{"formula": "theta-alumina", "case": "H interstitial next to Hf replacing Al, charge -1, spin 1/2, on the Al site with 6 O at a mean 1.93 Å, about Cs symmetry, nucleus: Al with 4 O at 1.77 to 1.86 Å, 2.88 Å from the atom with the most spin", "xc": "PBEsol on HSE06 geometries", "quadrupole coupling constant C_Q(²⁷Al) [MHz]": -4.76, "Voronoi spin population of the atom [electrons]": 0.194}
{"formula": "w-aluminum nitride", "case": "Zn replacing Al next to Ca replacing Al, charge 0, spin 1, about C1 symmetry, nucleus: Al with 4 N at 1.86 to 1.88 Å, 5.32 Å from the atom with the most spin", "xc": "HSE06 hybrid DFT", "quadrupole coupling constant C_Q(²⁷Al) [MHz]": -3.69, "quadrupole asymmetry parameter": 0.82, "Voronoi spin population of the atom [electrons]": -0.001, "s-projected spin magnetization within the atom's PAW sphere [electrons]": -0.003, "p-projected spin magnetization within the atom's PAW sphere [electrons]": -0.006, "atomic d spin population ρ_d (PAW sphere) [electrons]": 0.004}